DFT results

Compound; Space group; Method; Remark; ω_max(Γ) [cm-1]
BaGeHIn; P3m1; vdW-DF3-opt2; without LO-TO splitting; 954
Cl5Fr2OW; I4mm; r2SCAN meta-GGA; without LO-TO splitting; 971